DFT results

Formula; Symmetry; System; Method; Remark; Result
AlGeSe3(0001) slab; No. 148; -; r²SCAN+rVV10; -; E_vac − E_VBM 6.06 eV
Cd4Se3Te; No. 25; -; DFT-HSE06; -; theoretical Eg 1.28 eV
AlF2H2N; No. 9; -; vdW-DF3-opt2; -; enthalpy of formation -1.97 eV atom⁻¹
AsSn2Te; No. 160; -; r²SCAN+rVV10; -; "calculated density 6.43 g/cm³; energy above the convex hull of competing phases 60 meV per atom; E_coh 3.25 eV atom⁻¹; DOS at EF 0.36 per eV per atom"
CuGaO8W2; No. 13; -; DFT-HSE06; -; V/N 11.1 Å³ per atom
GeIrO4; No. 10; -; DFT-r2SCAN; -; "largest local moment 0.52 μ_B; Js 0.00 T; energetic preference for ferromagnetism over the lowest-lying alternative ordering -3 meV per magnetic atom"
CTe3Zr5; No. 12; spin-paired calculation; DFT-r2SCAN; -; "calculated density 5.84 g/cm³; E_coh 5.59 eV atom⁻¹; DOS at EF 0.61 per eV per atom"
FeO5Re; No. 9; -; r²SCAN+U+rVV10; -; "largest local moment 3.63 μ_B; Js 0.00 T; energetic preference for ferromagnetism over the lowest-lying alternative ordering -268.1 meV per magnetic atom"
MgSnTaS6; P312; (11-20) surface; DFT-r2SCAN; perhaps lowered by a distortion; specific surface energy 0.10 J m-2
HfMo3C3; Pm-3m; -; DFT-r2SCAN; -; "calculated density 10.02 g/cm³; energy above the convex hull of competing phases 161 meV per atom; E_coh 6.84 eV atom⁻¹; DOS at EF 0.45 per eV per atom"
Na2BaO2; P-3m1; (0001) surface; HSE06, as a correction to r²SCAN; edges about 0.4 eV deeper on a face of like energy; "ionization energy of the lowest-energy surface (HSE06) 3.47 eV; depth of the HSE06 conduction band minimum below the vacuum level -0.76 eV"
Al4MnNiO9(13-1) slab; No. 9; -; r²SCAN+U; may be polar; specific surface energy 1.71 J m-2